* tetragonal CGa$_2$Re$_2$Y in P4/mmm: PBEsol+SOC density of electronic states g(E) within roughly 0.2 eV on either side of the Fermi level 0.447 states/eV per atom
* 3R-silver indium oxide, +2.4% uniaxial strain along [1-100]: GGA-PBEsol lowest ω$_{opt}$(Γ) (< 0 if imaginary) 84.23 cm^-1
* cubic LiNiRhSc in F$\bar{4}$3m: GGA-PBEsol E$_{form}$ -0.39 eV/atom
* hexagonal AlCW$_2$ in P6$_3$/mmc, on the lattice of Ti2AlC: r2SCAN+SOC density of electronic states g(E) within roughly 0.2 eV on either side of the Fermi level 0.652 states/eV per atom